{"compound": "BaNi6As2", "space_group": "P4/mmm", "method": "r2SCAN", "width of the hyperbolic frequency range [eV]": 0.00, "mean ε2 over 800–2500 nm (interband only, no Drude term)": 39}
{"compound": "LaZr2Ag", "space_group": "P4mm", "method": "r2SCAN", "width of the hyperbolic frequency range [eV]": 0.00, "mean ε2 over 800–2500 nm (interband only, no Drude term)": 50}
{"compound": "PdPt12Sn3", "space_group": "P4/mmm", "method": "r2SCAN", "width of the hyperbolic frequency range [eV]": 0.00, "mean ε2 over 800–2500 nm (interband only, no Drude term)": 46}
{"compound": "PtAs2", "space_group": "Pnnm", "method": "r2SCAN", "width of the hyperbolic frequency range [eV]": 0.00, "mean ε2 over 800–2500 nm (interband only, no Drude term)": 5.4}
{"compound": "BaPtPb3", "space_group": "I4mm", "method": "r2SCAN", "width of the hyperbolic frequency range [eV]": 0.00, "mean ε2 over 800–2500 nm (interband only, no Drude term)": 26}
{"compound": "SrIr2Sn2", "space_group": "P4/nmm", "method": "r2SCAN", "width of the hyperbolic frequency range [eV]": 0.00, "mean ε2 over 800–2500 nm (interband only, no Drude term)": 41}
{"compound": "Sc4Pd2PtAu", "space_group": "R-3m", "method": "r2SCAN", "width of the hyperbolic frequency range [eV]": 0.00, "mean ε2 over 800–2500 nm (interband only, no Drude term)": 18}
{"compound": "Sr2Mg", "space_group": "P4/mmm", "method": "r2SCAN", "width of the hyperbolic frequency range [eV]": 0.00, "mean ε2 over 800–2500 nm (interband only, no Drude term)": 22}
{"compound": "Y5IrAg4", "space_group": "P4/mmm", "method": "r2SCAN", "width of the hyperbolic frequency range [eV]": 0.00, "mean ε2 over 800–2500 nm (interband only, no Drude term)": 24}
{"compound": "ZrCu6Ga6", "space_group": "Immm", "method": "r2SCAN", "width of the hyperbolic frequency range [eV]": 0.00, "mean ε2 over 800–2500 nm (interband only, no Drude term)": 38}
{"compound": "Sn2SbTe", "space_group": "I41/amd", "method": "r²SCAN+rVV10", "width of the hyperbolic frequency range [eV]": 0.18, "mean ε2 over 800–2500 nm (interband only, no Drude term)": 43}
{"compound": "Zr2Ag", "space_group": "C2/m", "method": "r2SCAN", "width of the hyperbolic frequency range [eV]": 0.00, "mean ε2 over 800–2500 nm (interband only, no Drude term)": 41}